First-principles data

compound & symmetry & case & method & remark & ⁹¹Zr Fermi contact term A_iso [MHz] \\
\hline
ordered Hf0.5Zr0.5O2 & Pc & N at the O position neighboring Sc at the Hf position, polar orthorhombic phase, Hf and Zr in alternate (001) planes, charge +1, spin 1/2, on the O site with 2 Hf and 1 Zr at a mean 2.11 Å, about C1 symmetry, nucleus: Zr with 6 O at 2.04 to 2.24 Å and 1 N at 2.21 Å, 2.21 Å from the atom with the most spin & HSE & the isotropic part is numerically unsure by about 3 MHz; the isotropic part lacks core polarization & 8.01 \\
monoclinic zirconia & - & F at the O position neighboring a F interstitial, charge -1, spin 1/2, on the O site with 3 Zr at a mean 2.09 Å, about C1 symmetry, nucleus: Zr with 6 O at 2.03 to 2.30 Å and 1 F at 2.34 Å, 3.42 Å from the atom with the most spin & HSE & hardly checked against measurements for such a metal; much of the isotropic part may be the PAW potential's error; the isotropic part is numerically unsure by about 3 MHz; the orbital term is left out, and may be large; the isotropic part lacks core polarization & 6.57 \\
ZrSiO4 & I41/amd & vacancy of O, charge +1, spin 1/2, about Cs symmetry, nucleus: Zr with 8 O at 2.11 to 2.29 Å, 3.66 Å from the atom with the most spin & r²SCAN on HSE06 geometries & this charge is never the stable one; the isotropic part is numerically unsure by about 3 MHz; the isotropic part lacks core polarization; in a test radical the isotropic part was over 25% off the all-electron value & -14.0 \\